Calculated properties

Q: What does DFT-HSE06 give for V_O–S complex near the a-HfO2/a-In2O3 interface (0.0 angstroms inside the HfO2 (amorphous) from interface 1) (remark: one site in one model; a lower state of another sort isn't counted; a lower structure may be missing; not checked against measurements)?
A: The E_bind of S (isolated-atom reference, positive = stable against loss of the atom), same charge +2 with and without the atom is 1.82 eV and the E_bind of S (isolated-atom reference, positive = stable against loss of the atom), EF at the amorphous In2O3 CBM is 2.43 eV.

Task: estimate the DFT-r2SCAN result for a Si dangling bond (backed by three C) with added S near the interface of nitrided SiO2 on the polar faces of 4H-SiC (nitrided SiO2/4H-SiC interface 1 (Si face, (0001)), 0.7 Å into the 4H-SiC) (remark: one site in one model; the site was built around H, so may be tight; a lower structure may be missing; its depth differs with its charge; not checked against measurements).
Answer: E_bind of S (isolated-atom reference, positive = stable against loss of the atom), same charge 0 with and without the atom 3.42 eV, E_bind of S (isolated-atom reference, positive = stable against loss of the atom), same charge -1 with and without the atom 4.66 eV, energy released on binding a free S atom with the Fermi level in the middle of the 4H-SiC band gap 3.52 eV and S binding energy Eb (free-atom reference, positive if bound, EF at the 4H-SiC CBM) 4.66 eV

Q: What does DFT-r2SCAN give for a Si dangling bond (backed by two Si and one Ge, a model of the Pb1 centre) with added S near the interface of SiO2 on Si0.75Ge0.25(001) strained to Si (1.0 Å into the Si0.75Ge0.25 from interface 1) (remark: one site in one model; the site was built around H, so may be tight; a lower structure may be missing; the passivant also bonds to other atoms; its rebonding leaves an atom further out short of a bond; its depth differs with its charge; not checked against measurements)?
A: The E_bind of S (isolated-atom reference, positive = stable against loss of the atom), same charge +1 with and without the atom is 4.42 eV, the E_bind of S (isolated-atom reference, positive = stable against loss of the atom), same charge 0 with and without the atom is 4.26 eV, the S binding energy Eb (free-atom reference, EF at the Si0.75Ge0.25 VBM, positive = bound) is 4.26 eV and the binding energy relative to an isolated S atom with the Fermi level at midgap of Si0.75Ge0.25 (positive = bound) is 4.26 eV.

Q: What does DFT-HSE06 give for a Si dangling bond (backed by two O and one Si) with added S near the interface of SiO2 on Si(001) (model 2) (0.9 angstroms inside the SiO2 (amorphous) from interface 1) (remark: one site in one model; the defect moves or rebonds away from this site; the site was built around H, so may be tight; a lower structure may be missing; the passivant also bonds to other atoms; includes a wider rearrangement of the stack; not checked against measurements)?
A: The binding energy relative to an isolated S atom with the Fermi level at Si midgap (positive = bound) is 2.85 eV and the sulfur binding energy referenced to the free atom for a Fermi level at the silicon conduction band edge (positive when bound) is 3.97 eV.